First-principles data

| compound | system | method | remark | result |
|---|---|---|---|---|
| gaseous bis(acetylacetonato)palladium (Pd(acac)2) | C atom (bonded to 3 H and C; one of 4 alike), one molecule in free space | r2SCAN+rVV10 | - | bond length C-H 1.09 Å; bond length C-C 1.50 Å |
| uncovered (111) face of rhodium | C atom (in C4H4S; bonded to H and C, and to 2 Rh of the surface) of reacted thiophene (rearranged), areal coverage of 1.01 per square nanometer | r2SCAN+rVV10 | other products may be lower | bond length C-H 1.09 Å; bond length C-C 1.46 Å; shortest bond length C-Rh (to the surface) 2.00 Å; longest bond length C-Rh (to the surface) 2.06 Å; height above the adsorbate-free surface's top heavy atom 1.7 Å |